Simulation summary

| crystal | space group | theory | bulk elastic modulus [GPa] |
|---|---|---|---|
| GdTe | Fm-3m | r²SCAN | 62 |